HfZrO4 (P-4m2) (at 3 GPa) was studied in PBE, where its static permittivity equals 76.5. In experiments on Hf0.5Zr0.5O2 (alloy, mixed orthorhombic/tetragonal), the static permittivity is 36 (298 K, 10 nm ALD film, oxygen-rich (10 s ozone dose), 1 kHz, zero bias, small-signal capacitance).
O9 Pb3 Ti2 Zr1 (Pmm2) (biaxially strained by +1% in the (001) plane) was studied in PBEsol, where its lattice constant a equals 3.997 Å, its lattice constant b equals 11.89 Å, its lattice constant c equals 4.216 Å, its density equals 7.896 g/cm³, its mean distance to the nearest neighbour equals 2.022 Å and its shortest distance from Ti to its first shell of neighbours equals 1.758 Å.
Ge1 Si2 Sn1 (Cm) (shear strain of +5.4% between the [010] and [100] directions) was studied in GFN1-xTB (tight binding) (remark: doubtful: the cells may differ in a second way, such as a distortion that only some of them made, so their differences needn't come from the stated change), where its energy relative to the unstrained cell equals 4.561 meV/atom and its shear stress equals 1.237 GPa.
Al1 B4 N4 P1 (R3m) was studied in PET-OMat-S (machine-learned potential), where its bulk modulus equals 246 GPa.